I/Ir(111) (EtCp precoverage 1.9 nm⁻²), surface cell area 1.61 nm² by optB88-vdW//rev-vdW-DF2 (remark: the same calculation in rev-vdW-DF2 missed its lab check on clean surfaces; the clean surface's cell may differ in width) => change in adsorption energy from the clean surface (positive if weaker) 0.21 eV
a free-standing (001) film of 6 cation layers cut from polar orthorhombic (Pca21) Hf0.5Zr0.5O2, polar axis c, Hf and Zr in alternate planes, with 2 H2O taken up on each face per 26 Å² cell, faces named by its polarization as cut by r2SCAN+rVV10 (remark: not checked against measurements; the film left that phase as it relaxed, and what it became depends on the search; sensitive to the arrangement of H) => vacuum level at the polarization's positive face minus that at its negative face -0.44 eV
wurtzite AlN with 8.33% Mg and 8.33% Hf on the cation sublattice, Al₄₀Mg₄Hf₄N₄₈ SQS (one configuration), (0001) film strained biaxially by +2%, homogeneous +P to -P or reverse switching through the layered hexagonal structure by GGA-PBEsol (remark: the same calculation in r2SCAN+rVV10 missed its lab check; real films switch at far lower fields) => intrinsic coercive field from the path's steepest slope (forward) 17.7 MV/cm, intrinsic coercive field from the path's steepest slope (backward) 17.4 MV/cm
tetragonal niobium trialuminide (I4/mmm), bound P–vacancy pair, with the vacancy on the Al site,, most stable of the nonequivalent Al vacancy sites, P with 8 Al and 4 Nb neighbors by r²SCAN (remark: rough, from a coarse k-mesh) => relaxation volume -4.4 Å³
clean (111) surface of copper, band of the symmetric Mo-Cl stretch of Cl bonded to Cu and Mo (one mode per cell) at the reacting site after the step MoOCl4 → MoOCl3* + Cl*, cell area 0.9 nm² by GGA-PBEsol (remark: such values missed their lab check in r2SCAN+rVV10; the product may have lower forms) => harmonic wavenumber 316 cm-1
ZrO₂:La (Pca2₁, 6.25% cation-site substitution, 1.56% of O sites vacant for charge balance), (001)-oriented film at -2% epitaxial strain, biaxial, one Zr₃₀La₂O₆₃ special quasirandom structure, uniform switching through the Pbcm phase, oxygen ions passing through the cation planes by GGA-PBEsol (remark: the same calculation in r2SCAN+rVV10 missed its lab check; real films switch at far lower fields) => intrinsic coercive field from the path's steepest slope (forward) 15.5 MV/cm, intrinsic coercive field from the path's steepest slope (backward) 13.8 MV/cm
SrZrO₃ perovskite with 2 Nb on Zr sites and 1 strontium vacancy per 8 f.u., lowest-energy config. found, stress = 0, SG P1, pseudocubic a ≤ b ≤ c by r2SCAN+rVV10 (remark: not checked against measurements) => lattice constant a 4.058 Å, lattice constant b 4.064 Å, lattice constant c 4.078 Å, volume per formula unit 67.25 Å³, mean bond angle at the anions that join octahedra 159.3 degrees, largest deviation of a cell angle from 90° 0.2 degrees
rock-salt magnesia, Re replacing Mg, total magnetization (μB): 2 for q = +3, 3 for q = +2 by HISS (remark: this method missed its lab check) => transition level above valence band (+3/+2) 1.47 eV, transition level below conduction band (+3/+2) 6.34 eV
amorphous Ga-Zn-O with Ga:Zn = 1:5, O atom (bonded to 1 Ga and 2 Zn at 1.81 to 1.92 Å) (the higher in coupling of 2 such), pristine, quenched model 6 by HSE06 on r2SCAN geometries (remark: such values missed their lab check; a learned potential made the glass) => quadrupole coupling C_Q of ¹⁷O 4.45 MHz
3C-SiC (F-43m), Au on Si's site, net spin 1 μB at charge +2 and 2 μB at charge +1 by DD-r2SCAN => transition level above valence band (+2/+1) 0.19 eV, transition level below conduction band (+2/+1) 2.41 eV
AlAs (F-43m) with Be replacing 3.12% of the Al atoms (6.8×10²⁰ cm⁻³), periodic dopants in the neutral charge state, lattice vectors of the r2SCAN-relaxed undoped host, spin-orbit effects omitted by r²SCAN (remark: not checked against measurements) => dopant scattering potential for holes (rms matrix element times cell volume, between states 0.55 Å⁻¹ apart and 0.17 eV from the band edge) 28 eV Å³
the reaction (Cp)* → cyclo[CCHCHCHCH]* + H* on Si-terminated NiSi2(111) precovered with 5.2 CH3 per nm², 1.15 nm² cell by harmonic transition-state theory on rev-vdW-DF2 (remark: this method missed its lab check on clean surfaces' barriers) => log10 of the forward rate constant in s⁻¹ (200 °C) 0.6, log10 of the forward rate constant in s⁻¹ (300 °C) 2.6, log10 of the forward rate constant in s⁻¹ (400 °C) 4.0, log10 of the backward rate constant in s⁻¹ (300 °C, per site at unit coverages) 2.6
InGaZnO₄:Te (R3m, 11.1% substitution on the In site, [Te] = 1.4×10²¹ cm⁻³), non-SOC calculation, crystal with distinct Ga and Zn layers, ordered array of charge-neutral dopants, local symmetry C_s, undoped lattice constants from r2SCAN by HSE06 on r2SCAN geometries (remark: not checked against measurements; another form is close in energy, and other methods may prefer it; one dopant per cell can't show mixed charge states) => number of free electrons per dopant 1
clean (110) surface of In₀.₅Ga₀.₅As, F atom (bonded to Ga and In of the surface) of reacted NF3 (split into F2N (on As) and F (on Ga and In)), surface concentration Γ = 0.69 nm⁻² by PBEsol ΔSCF on r2SCAN+rVV10 geometries (remark: not checked against measurements; the alloy is an ordered stand-in; other products may be lower) => core-level F 1s binding-energy shift (relative to F bonded to N in gaseous NF3) -5.60 eV
reaction Ni(iPr-dad)2* → Ni(CH3CH(CH3)NCHCHNC(CH3)CH3)(iPr-dad)* + H* on Al/Ni-terminated NiAl(110) precovered with 0.6 iPr-dad per nm², 1.64 nm² cell, iPr-dad: 1,4-diisopropyl-1,4-diazabutadiene by harmonic transition-state theory on rev-vdW-DF2 (remark: this method missed its lab check on clean surfaces' barriers; may be too fast, as any rise to the separated fragments isn't counted) => log10 of the forward rate constant in s⁻¹ (200 °C) 5.1, log10 of the forward rate constant in s⁻¹ (300 °C) 6.3, log10 of the forward rate constant in s⁻¹ (400 °C) 7.1
the reaction CH3CH2CH3* → CH3CHCH3* + H* on Al/Cu-terminated η2-CuAl(001) (axes b < c < a) by harmonic transition-state theory on RPBE//rev-vdW-DF2 => log10 of the backward rate constant in s⁻¹ (300 °C, per site at unit coverages) 1.6, log10 of the reaction probability per collision from the gas (300 °C) -17.1
trigonal divanadium nitride (P-31m), vacancy-mediated Sn diffusion, replacing vanadium, with a vanadium-site vacancy as its partner by PBEsol on r2SCAN geometries (remark: not checked against measurements; the host rearranges differently round the pair and the lone vacancy) => solute-vacancy binding energy (positive if they attract) 1.41 eV
clean (111) surface of Cu₂O, surface Cu atom (bonded to H and O, and to C of the adsorbate; 0.6 Å below the adsorbate-free surface's top heavy atom) beside reacted AlEt3 (split into C4H10Al (on Cu and O) and C2H5O (with O from the slab, with no bond to the surface)), surface concentration Γ = 0.81 nm⁻² by PBEsol ΔSCF on r2SCAN+rVV10 geometries (remark: its lab check passed, but had no case like this; another termination may be more stable; the surface is metastable, as it has a lower form; other products may be lower; less sure for a transition metal in a compound) => core-level Cu 2p3/2 binding-energy shift (relative to the substrate's own line) 0.57 eV
tetragonal titania (I4₁/amd), anatase, tension in the [100] direction, remaining stresses allowed to relax by r²SCAN (remark: past the first instability in r2SCAN) => volume change (at 5% tensile strain) 1.8 %, volume change (at 7.5% tensile strain) 3.2 %, volume change (at 10% tensile strain) 4.8 %, volume change (at 12.5% tensile strain) 6.7 %, volume change (at 15% tensile strain) 8.7 %, volume change (at 17.5% tensile strain) 10.7 %
amorphous In-Ga oxide (In:Ga = 1:2), 18 O atoms (those within 4 Å of the defect) at an O vacancy holding two H (charge 0; as two H on metals; the missing O was bonded to 3 Ga; nearest metals Ga at 1.9 Å, Ga at 2.3 Å, Ga at 2.7 Å, Ga at 3.0 Å and Ga at 3.3 Å) by r²SCAN (remark: not checked against measurements; a learned potential made the glass; includes a lasting rearrangement of the glass) => mean initial-state O 1s binding-energy shift (relative to the same atoms without the defect) -0.13 eV
a-SiO₂ surface with an areal OH density of 4.1 × 10¹⁴ cm⁻², reaction (O)2Sn(NMe2)2* + H2O → (O)2Sn(NMe2)(OH)* + HNMe2 (co-reactant's ligand exchange; following O-H* + Sn(NMe2)4 → O-Sn(NMe2)3* + HNMe2 and then O-H* + O-Sn(NMe2)3* → (O)2Sn(NMe2)2* + HNMe2; the grafted Sn is bonded to two O of the surface), 1.45 nm² supercell by HSE06-D3(BJ)//r2SCAN+rVV10 with a ωB97M-V cluster correction (remark: not checked against measurements; one patch of a glass that a learned potential made) => adsorption energy before reaction (negative if bound) -0.74 eV, reaction energy (from the separated reactants to the separated products) -0.04 eV, reaction energy (from the separated reactants to the adsorbed products, before desorption) -1.53 eV, desorption energy of the gaseous product 1.49 eV
amorphous In-Zn-O with In:Zn = 2:1, O atom (bonded to 2 In and 2 Zn; 3.54 Å from the defect) (the higher in shift of 2 such) at an O vacancy holding two H (charge +2; as one H on metal and a hydroxyl; the missing O was bonded to 4 In; nearest metals In at 2.1 Å, In at 2.3 Å, In at 2.3 Å, In at 2.7 Å and Zn at 3.7 Å) by r²SCAN (remark: not checked against measurements; a learned potential made the glass; without the cell's charged background, about 0.2 eV higher per unit of positive charge; with the core hole its sign may differ) => initial-state O 1s binding-energy shift (relative to its element's mean in the defect-free film) 0.61 eV, initial-state O 1s binding-energy shift (relative to the same atom without the defect) 0.31 eV
protolytic elimination of HCl from WO(OH)₃Cl + H₂O to form WO(OH)₄ in the gas phase by ωB97M-V//ωB97X-D3(BJ) => Eckart tunneling factor at the highest transition state (100 °C) 1, Eckart tunneling factor at the highest transition state (200 °C) 1, Eckart tunneling factor at the highest transition state (300 °C) 1, Eckart tunneling factor at the highest transition state (400 °C) 1
hexagonal tantalum disilicide (P6₂22), B interstitial, energetically preferred site, surrounded by 4 Si and 4 Ta, B chemical potential from rhombohedral α-B by PBEsol on rescaled r2SCAN geometries (remark: not checked against measurements) => solution energy (without zero-point energy) 1.58 eV